{"compound": "Sn (110)/PdAs₂ (110) junction", "method": "r²SCAN+rVV10", "work of separation [J/m²]": 1.53, "shortest distance across [Å]": 2.67, "contact potential [eV]": -0.260}
{"compound": "Cu (100)/Zr₃Si (100) junction", "method": "r²SCAN+rVV10", "work of separation [J/m²]": 3.26, "shortest distance across [Å]": 2.33, "contact potential [eV]": 1.22}
{"compound": "CaO (100)/BaNiO₃ (101̄0) junction, fit 2", "method": "r²SCAN+rVV10", "work of separation [J/m²]": 0.510, "shortest distance across [Å]": 2.73, "interface dipole [eV]": 0.819}
{"compound": "PtGe₂ (010)/BeSiN₂ (100) junction", "method": "r²SCAN+rVV10", "remark": "this method failed a lab check: work of separation", "work of separation [J/m²]": 2.08}
{"compound": "Pt (111)/Ag (100) junction, fit 3", "method": "r²SCAN+rVV10", "work of separation [J/m²]": 3.08, "shortest distance across [Å]": 2.67, "contact potential [eV]": 1.45}
{"compound": "SiO₂ (101) (P4₁2₁2)/SrAu₂O₄ (110) junction", "method": "r²SCAN+rVV10", "work of separation [J/m²]": 2.68, "shortest distance across [Å]": 1.62, "interface dipole [eV]": 2.96}
{"compound": "MoSi₂ (001)/Cu₂HgSiSe₄ (010) junction", "method": "r²SCAN+rVV10", "remark": "this method failed a lab check: work of separation", "work of separation [J/m²]": 0.972}
{"compound": "hexagonal C (0001)/LiI (100) junction", "method": "r²SCAN+rVV10", "remark": "this method failed a lab check: work of separation", "work of separation [J/m²]": 0.257}